Q: What does r²SCAN ΔSCF on HSE06 geometries give for a Si atom (bonded to 4 O at 1.60 to 1.75 Å; 2.5 Å from the defect's centre; 4.6 Å into the amorphous SiO2 from the interface at the Si face (0001) of 4H-SiC) at an O vacancy (charge +2; 5.4 Å into the amorphous SiO2 from the interface at the C face (000-1) of 4H-SiC) in a stack of nitrided SiO2 on the polar faces of 4H-SiC (remark: atoms' shifts narrowly missed their lab check; one small model of the interface; not converged with the cell's size; the frozen core made Si's shifts 12% too large in test molecules)?
A: The Si 2p binding energy shift with respect to the same atom without the defect is 1.29 eV.